| Compound | Space group | Functional | Volumetric mass density [g/cm3] | avg. NN distance r_NN [Å] | Lattice parameter a [Å] | Cell parameter along the c axis [Å] |
|---|---|---|---|---|---|---|
| LiFeZr2O6 | R3, No. 146 | HSE06 | 4.944 | 2.023 | 5.335 | 13.95 |